Computed values

When cubic Pb5Rh4Sn3 (space group P-43m) (uniaxially strained by +2.4% along [110]) is calculated with DFT-r2SCAN, the density is 10.74 g/cm³, the mean distance to the nearest neighbour is 2.792 Å, the shortest distance from Pb to its first shell of neighbours is 2.748 Å, the longest distance from Pb to its first shell of neighbours is 3.301 Å and the mean transverse strain is -1.007 %.
We ran DFT-r2SCAN on AlZr2Sn (space group I4/mmm) and found that its density is 6.608 g/cm³, its mean distance to the nearest neighbour is 3.075 Å, its lattice constant a is 4.361 Å, its lattice constant c is 8.672 Å and its mean distance from the Al site to its 12 nearest neighbours is 3.078 Å.
When cubic AuCuY2 (space group Fm-3m) is calculated with DFT-r2SCAN, the density is 8.272 g/cm³, the mean distance to the nearest neighbour is 3.057 Å, the lattice constant a is 7.061 Å and the mean distance from the Au site to its 8 nearest neighbours is 3.057 Å.
When orthorhombic B2CrMn (space group Amm2) is calculated with DFT-r2SCAN, the density is 6.339 g/cm³, the mean distance to the nearest neighbour is 1.982 Å, the lattice constant a is 2.931 Å, the lattice constant b is 2.966 Å, the lattice constant c is 7.747 Å and the mean distance from the Mn site to its 7 nearest neighbours is 2.192 Å.
When orthorhombic Al9HfNbW (space group Fmm2) is calculated with DFT-PBEsol, the density is 6.163 g/cm³, the mean distance to the nearest neighbour is 2.686 Å, the lattice constant a is 5.421 Å, the lattice constant b is 8.529 Å, the lattice constant c is 16.27 Å and the mean distance from the Hf site to its 12 nearest neighbours is 2.823 Å.
We ran DFT-r2SCAN on LuZrTi4Co6 (space group I4/mmm) and found that its density is 7.735 g/cm³, its mean distance to the nearest neighbour is 2.615 Å, its lattice constant a is 4.330 Å, its lattice constant c is 18.58 Å and its mean distance from the Zr site to its 14 nearest neighbours is 2.931 Å.
When Ta2WAl3 (space group R-3m) is calculated with DFT-r2SCAN, the density is 10.85 g/cm³, the mean distance to the nearest neighbour is 2.700 Å, the lattice constant a is 5.093 Å, the lattice constant c is 12.81 Å and the mean distance from the Ta site to its 16 nearest neighbours is 3.047 Å.
We ran DFT-r2SCAN on tetragonal HfN2Sr (space group P4/nmm) and found that its density is 7.330 g/cm³, its mean distance to the nearest neighbour is 2.165 Å, its lattice constant a is 4.027 Å, its lattice constant c is 8.217 Å and its mean distance from the Sr site to its 5 nearest neighbours is 2.789 Å.